Simulation summary

formula & system & method & magnetic moment of the Co solute [μB] \\
\hline
Co-substituted Σ5 (210)[001] STGB (Ru site) of CsCl-type RuAl & boundary loaded with 0.84 solute atoms per nm² & PBEsol & 1.32 \\